Computed values

We ran TASK on Ca2Ta2O7 (Fd-3m) and found that its TASK-calculated energy separation between the lowest direct gap and the fundamental gap is 0.00 eV.
When MgB2C2 (Pnnm) is calculated with TASK, the TASK-calculated energy separation between the lowest direct gap and the fundamental gap is 0.67 eV.
When K2PdAs2 (Cmcm) is calculated with TASK, the TASK-calculated energy separation between the lowest direct gap and the fundamental gap is 0.08 eV.
We ran TASK on La3InTe6 (Pnnm) and found that its TASK-calculated energy separation between the lowest direct gap and the fundamental gap is 0.00 eV.
When Zn2As2O7 (C2/m) is calculated with TASK, the TASK-calculated energy separation between the lowest direct gap and the fundamental gap is 0.46 eV.
We ran TASK on Y2O2Te (I4/mmm) and found that its TASK-calculated energy separation between the lowest direct gap and the fundamental gap is 1.48 eV.
When ZnAlAsS (I2_12_12_1) is calculated with TASK, the TASK-calculated energy separation between the lowest direct gap and the fundamental gap is 0.00 eV.
When GaAlTe3 (Cc) is calculated with TASK, the TASK-calculated energy separation between the lowest direct gap and the fundamental gap is 0.36 eV.
When ordered inverse spinel Zn2SnO4 (P4_122) is calculated with TASK, the TASK-calculated energy separation between the lowest direct gap and the fundamental gap is 0.00 eV.
We ran TASK on ScInTe3 (Cmc21) and found that its TASK-calculated energy separation between the lowest direct gap and the fundamental gap is 0.14 eV.
We ran TASK on ordered ZnSe0.5S0.5 (P3m1) and found that its TASK-calculated energy separation between the lowest direct gap and the fundamental gap is 0.00 eV.
We ran TASK on AgCd2GaS4 (Pmn2_1) and found that its TASK-calculated energy separation between the lowest direct gap and the fundamental gap is 0.00 eV.